Simulation summary

At the r2SCAN+U+rVV10 level, Fe₂(C₂O₄)(HPO₄)₂·2H₂O in P-1 shows a critical temperature for antiferromagnetic order of 8.5 K, a mean-field estimate of the ordering temperature of 48 K and a paramagnetic Curie temperature θ_p of -58 K.